First-principles data

Formula & Functional & Energy relative to the initial configuration [eV] \\
\hline
Si: silicon with 2 P added and 3 Si removed, in charge state +1, structure 023dbc & r²SCAN & -1.23 \\